harmonic transition-state theory on RPBE//rev-vdW-DF2 predicts that decomposition of surface-bound Ru(CF3C(O)CC(CF3)O) to adsorbed Ru and adsorbed CF3C(O)CC(CF3)O on ruthenium (0001) (remark: the saddle has no imaginary mode on a rigid slab) has a log10 of the forward rate constant in s⁻¹ (200 °C) of 9.0, a log10 of the forward rate constant in s⁻¹ (300 °C) of 9.8, a log10 of the forward rate constant in s⁻¹ (400 °C) of 10.3 and a log10 of the backward rate constant in s⁻¹ (300 °C, per site at unit coverages) of 9.0. harmonic transition-state theory on r2SCAN+rVV10//rev-vdW-DF2 gives CO2(ads) → CO(ads) + O(ads) on the Mo(111) surface (remark: the same calculation in rev-vdW-DF2 missed its lab check on barriers) a log10 of the forward rate constant in s⁻¹ (200 °C) of 7.8, a log10 of the forward rate constant in s⁻¹ (300 °C) of 8.7, a log10 of the forward rate constant in s⁻¹ (400 °C) of 9.4, a log10 of the backward rate constant in s⁻¹ (300 °C, per site at unit coverages) of 2.9 and a log10 of the reaction probability per collision from the gas (300 °C) of 0.0.